Computed values

Crystal; Symmetry; Case; Functional; Remark; Result; lab value
rhombohedral ordered KCl0.5Br0.5; R-3m; (10-10) slab, 5.1 Å slab; LDA; -; "⟨d_NN⟩ 3.036 Å; vertical distance between the film's topmost and bottommost nuclei 3.531 Å; minimum distance between any two atoms 2.980 Å"; -
zinc-blende AlP; F-43m; (110) surface, 5.8 Å film; HSE06@PBE; -; electron affinity χ 4.94 eV; -
C15 Al2Ce; -; -; PBEsol; -; lattice constant a 7.863 Å; a = 8.04 Å (C15 (Cu2Mg type))
pyrite-type RuO2; -; (001) slab, 9.6 Å slab; PBEsol; -; density of states within about 0.2 eV of the Fermi energy 0.468 states/eV per atom; -
tetragonal MoWN; I4_1md; (110) slab, 6.0 Å slab; SevenNet-l3i5 (machine-learned potential); -; γ_surf 2.46 J m-2; -
Au3Bi; Pmmn; -; MS2; -; density of states within about 0.2 eV of the Fermi energy 0.438 states/eV per atom; -
Ga3PAsSb; P3m1; -; PBEsol; doubtful; "G_VRH 37.60 GPa; E_Hill 94.59 GPa; c11 118.4 GPa; c12 41.93 GPa; c13 32.39 GPa; c33 136.0 GPa"; -
GaAlN2; -; (11-20) film, about 8 Å thick, with In for the outermost Ga; PBEsol; -; IP 5.27 eV; -
rhombohedral Sc2LuYO6; R3; -; PBEsol; -; Debye temperature derived from elastic moduli 515.1 K; -
YMn6Sn2Ge4; P-6m2; -; MACE-MPA-0 (machine-learned potential); -; compression modulus 85 GPa; -
trigonal B6N3As2P; P31m; -; MACE-MPA-0 (machine-learned potential); -; compression modulus 192 GPa; -
hexagonal AgYO2; P6_3/mmc; Hg at the Ag position (Hg_Ag), biaxially strained by +1.2% in the ordered crystal's own (0001) plane, 1 out of 8; PBE; -; "lattice constant a 3.574 Å; unit-cell parameter c 12.51 Å; mean dopant–neighbour distance over the 2 closest atoms 2.274 Å; relative change in volume per atom 1.178 %"; -